Simulation summary

Sc2CoIn (space group P4/mmm), -1.5% biaxial strain in the (100) plane / HSE / lowest optical phonon at the zone centre (negative if imaginary): 126.5 cm⁻¹
HfPt2Au (space group No. 139), -0.5% biaxial strain in the (001) plane / PET-MAD-S 1.6 (machine-learned potential) / energy relative to the unstrained cell: 0.658 meV/atom / mean in-plane stress, positive in tension: -1.249 GPa
Ca4Pt (space group No. 10) / PET-OMat-S (machine-learned potential) / formation energy: -0.43 eV/atom
SrSiSn3 (space group Fmm2), on the lattice of SrAlSn3 / rVV10 (remark: doubtful) / density of states within about 0.2 eV of the Fermi level: 0.406 states/eV per atom
FrPtF6 (space group No. 166) / GGA-PBEsol (remark: without LO-TO splitting) / highest zone-center phonon: 624 cm-1
NaLiCdO2 (space group No. 156), -1.5% biaxial strain in the (11-20) plane / r2SCAN+D4 / static dielectric constant: 9.5
ordered Rb0.5Li0.5Br (space group No. 166) / GGA-PBEsol / static dielectric constant: 10.9
In3AlSb3As (space group No. 8) / HSE / theoretical smallest direct gap: 0.674 eV
VB3 (space group C2/m) / PET-OMat-S (machine-learned potential) (remark: without LO-TO splitting) / highest zone-center phonon: 871 cm-1
Nb2Cr3Mo (space group No. 166), +0.5% biaxial strain in the (0001) plane / PET-OMat-S (machine-learned potential) (remark: without LO-TO splitting) / highest zone-center phonon: 375 cm-1
LuTl2InCl6 (space group No. 146) / GGA-PBEsol / lowest optical phonon at the zone centre (negative if imaginary): 32.08 cm⁻¹ / mean electronic relative permittivity: 3.730 / long-wavelength refractive index (mean over directions): 1.931 / birefringence (extraordinary less ordinary index): -0.041
ordered Sn0.4Si0.4Ge0.2 (space group No. 160) / PET-OMat-S (machine-learned potential) / transverse speed of sound in a polycrystal: 2.731 km/s / elastic Debye temperature: 300.3 K
Bi4SSeTe4 (space group No. 6) / DFT-LDA / formation energy: -0.23 eV/atom
ditungsten nitride (W2N) (space group No. 194), +3% biaxial strain in the (10-10) plane / r²SCAN / lattice constant c: 10.63 Å / density: 16.93 g/cm³ / mean distance to the nearest neighbour: 2.186 Å / shortest distance from N to its first shell of neighbours: 2.186 Å / longest distance from N to its first shell of neighbours: 2.215 Å / strain normal to the (10-10) plane: -2.928 % [observed: unstrained W2N (cubic, Fm-3m): density 17.8 g/cm³ (298 K)]
Li2TlAsBr6 (space group R-3) / GAM / volume: 33.5 Å³/atom
SrAgAsO4 (space group No. 63) / PBEsol+D3(BJ) (remark: doubtful: it includes the strain energy of another functional's geometry) / formation energy: -1.63 eV/atom
CrTiSi3C5 (space group P3m1), +1% biaxial strain in the (0001) plane, other dimensions held / HSE / largest spin moment on one atom: 2.135 μB / energy relative to the unstrained cell: 3.495 meV/atom / mean in-plane stress, positive in tension: 4.978 GPa
SrAu2Zn (space group No. 166) / HSE / lowest optical phonon at the zone centre (negative if imaginary): 69.73 cm⁻¹
Mg2AgSb (space group No. 225) / DFT-LDA / bulk modulus: 63 GPa
BaIn2Se2Te2 (space group No. 66) / PET-MAD-S 1.6 (machine-learned potential) / shear modulus (Hill average): 11.44 GPa / Young's modulus (Hill average): 29.45 GPa / highest zone-centre vibration of the computed cell: 222.0 cm⁻¹ / Poisson's ratio (Hill average): 0.287 / longitudinal speed of sound in a polycrystal: 2.717 km/s / transverse speed of sound in a polycrystal: 1.485 km/s
ZrW2S5Se (space group Cm), at 6 GPa / r2SCAN+rVV10 / volume: 18.2 Å³/atom
HP3-silicon disulfide, +1.5% uniaxial strain along [110] / GGA-PBEsol / energy relative to the unstrained cell: 0.384 meV/atom / uniaxial stress, positive in tension: 0.385 GPa
Cs2YLuS4 (space group No. 164) / DFT-LDA / formation energy: -2.00 eV/atom
Au3Cu (space group Pm-3m) / WC / mean Fermi velocity: 8.270 10⁵ m/s
Mo3Rh2Cu3 (space group No. 38) / r²SCAN / density of states within about 0.2 eV of the Fermi level: 1.008 states/eV per atom
MgScCu4 (space group No. 216), -2% uniaxial strain along [111] / r²SCAN (remark: without LO-TO splitting) / highest zone-center phonon: 309 cm-1
TaAu (space group No. 59) / MS-PBEl / volume: 17.2 Å³/atom
SrCaAg2P2 (space group P-3m1) / r2SCAN0 / theoretical smallest direct gap: 1.853 eV
ZnPb3Te4 (space group No. 160) / optPBE-vdW / formation energy: -0.27 eV/atom
BaAgGe3 (space group No. 107) / GGA-PBEsol / density of states within about 0.2 eV of the Fermi level: 0.226 states/eV per atom / Drude plasma energy (mean over directions): 4.878 eV / Drude plasma energy (in the basal plane): 5.776 eV / Drude plasma energy (along c): 2.162 eV / resistivity times mean free path, ρλ (mean over directions): 20.90 10⁻¹⁶ Ω m² / resistivity times mean free path, ρλ (in the basal plane): 15.21 10⁻¹⁶ Ω m²
Ni3Ge (space group P63/mmc), -1.2% uniaxial strain along [1-100] / r²SCAN / lattice constant a: 4.983 Å / lattice constant c: 4.052 Å / density: 9.402 g/cm³ / mean distance to the nearest neighbour: 2.482 Å / shortest distance from Ni to its first shell of neighbours: 2.480 Å / longest distance from Ni to its first shell of neighbours: 2.527 Å
Si2Ge3C (space group No. 8) / r2SCAN+SOC / formation energy: 0.21 eV/atom